First-principles data

Crystal, Case, Functional, Remark, "Formation energy of the substitutional atom, bulk B and Ru references [eV]"
B substituting for Ru in amorphous Ru70Ta30, mean over sites, PBEsol on r²SCAN geometries, not checked against measurements; a learned potential made the glass, -0.08